Computed values

- Ag2CaBa2S4 [C2/m, no. 12]: r2SCAN+rVV10 shifted to the HSE06 gap refractive index n along [010] at λ = 589 nm 2.50, RI at 589 nm (almost normal to the bc plane) 2.51, refractive index at 5° from [001] at a wavelength of 589 nm 2.56
- Li2MgSiO4 [P21/c]: r2SCAN average partial charge on lithium by Bader partitioning 0.90 e, average partial charge on magnesium by Bader partitioning 1.75 e, average partial charge on silicon by Bader partitioning 3.31 e, average partial charge on oxygen by Bader partitioning -1.71 e